* Al2Mn5Si (space group I4/mmm, no. 139), (114) face: RPBE Ead of H using RPBE -0.71 eV, Ead of N using RPBE -0.72 eV, RPBE adsorption energy difference E_ads(H) − E_ads(N) 0.012 eV
* orthorhombic GeS (space group Pnma, no. 62), titanium at the germanium position: the study of a defect in HSE06 (with r2SCAN+rVV10's lattice and size correction) HSE06 donor charge transition level below the conduction band minimum 0.98 eV, acceptor transition level of the defect above the valence band maximum (HSE06) 1.56 eV, deepest defect transition level measured from the nearer of the VBM and CBM (HSE06) 0.71 eV
* BiYTe3 (space group P21/m, no. 11): r2SCAN+D4 formation energy per atom -0.95 eV atom⁻¹
* V3CAs (space group Cmcm, no. 63), compare: mixture: RPBE against the same mixture relaxed again RPBE reaction energy for formation from the competing phases -19 meV per atom
* TaTe4 (space group P4/mcc), (100) surface: DFT-PBEsol WF 4.72 eV
* cubic As4O6, start: r²SCAN: G₀W₀@r2SCAN minimum direct band gap Eg (G0W0 on r2SCAN) 6.68 eV, direct QP gap minus fundamental QP gap (G_0W_0 from r2SCAN) 0.07 eV; vs expt.: band gap 4.0 eV (senarmontite type)
* Tb2Zn2Ga3 (space group Cmcm), (103) surface: DFT (r2SCAN) specific surface energy 1.34 J/m2
* UPrTe6 (space group Amm2, no. 38): r2SCAN+rVV10 V/N 31.2 Å³ per atom
* TcTa15Ag16O48 (space group P1, no. 1): DFT (r2SCAN) max. atomic moment 1.03 Bohr magnetons, μ0M 0.00 T, energy of the lowest non-ferromagnetic order relative to the ferromagnetic state -4 meV per magnetic atom
* barytocalcite Ba0.5Ca0.5CO3: r2SCAN+rVV10 magnetic moment per atom 0.00 μB/atom
* AuCa3N (space group Pnma, no. 62): DFT (r2SCAN) rigidity modulus 29 GPa, Young's modulus 75 GPa
* Zn2OTe (space group I-42d, no. 122): DFT (r2SCAN) V/N 18.5 Å³ per atom
* AlMg2AgS4 (space group Pmn21, no. 31), (230) face: r2SCAN+rVV10 specific surface energy 0.66 J/m2
* ordered Cd0.75Zn0.25S (space group P-43m, no. 215), (100) face: RPBE Ead of H using RPBE 0.83 eV
* Al3Dy (space group Pm-3m, no. 221): DFT (r2SCAN) rigidity modulus 73 GPa, Young's modulus 169 GPa
* Sc3Pd2In3 (space group P-62m), (11-21) surface: DFT (r2SCAN) specific surface energy 1.18 J/m2